Computed values

BaPtF5 [P-1, no. 2] / r2SCAN / D_calc 6.42 g/cc / signed distance to the hull of all other phases (positive above) 64 meV atom⁻¹ / cohesive energy 4.41 eV atom⁻¹
europium oxide hydroxide [R-3m, no. 166] / PBE / D_calc 5.50 g/cc / signed distance to the hull of all other phases (positive above) 39 meV atom⁻¹ / cohesive energy 4.78 eV atom⁻¹ / N(E_F) 1.58 per eV per atom
CsLuSeBr2 [Pnma, no. 62] / r2SCAN+rVV10 / D_calc 5.53 g/cc / signed distance to the hull of all other phases (positive above) 13 meV atom⁻¹ / cohesive energy 4.31 eV atom⁻¹
Pt2C2O2Cl3 [P1, no. 1], spin polarization neglected / r2SCAN+D4 / D_calc 5.22 g/cc
CuNi2O3 [C2/m, no. 12] / r2SCAN+U / D_calc 6.70 g/cc / signed distance to the hull of all other phases (positive above) 27 meV atom⁻¹
Ba3Y2Cu2PtO10 [C2/m, no. 12] / r2SCAN / D_calc 6.88 g/cc / signed distance to the hull of all other phases (positive above) -10 meV atom⁻¹ / cohesive energy 5.54 eV atom⁻¹
full-Heusler Mn2VSi / r2SCAN / D_calc 7.03 g/cc / signed distance to the hull of all other phases (positive above) -37 meV atom⁻¹ / cohesive energy 4.35 eV atom⁻¹ / N(E_F) 0.44 per eV per atom
LaPtAl2Si [I4mm, no. 107] / PBE / D_calc 7.02 g/cc / cohesive energy 5.20 eV atom⁻¹ / N(E_F) 0.29 per eV per atom